First-principles data

Q: What does HSE06 + spin-orbit coupling give for Ge/Si0.59375Ge0.40625 on Ge(001)?
A: The CBO (Si0.59375Ge0.40625 relative to Ge) is -0.432 eV, the VBO (Ge relative to Si0.59375Ge0.40625) is 0.330 eV, the computed bandgap of Ge is 0.716 eV and the computed bandgap of Si0.59375Ge0.40625 is 0.614 eV.

Q: What does DFT (r2SCAN) give for the crystalline Ta3MoN4–amorphous HfSiO4 interface, interfacial oxygen 7 nm⁻² (remark: a learned potential made the glass)?
A: The work function of the separated electrode is 5.980 eV.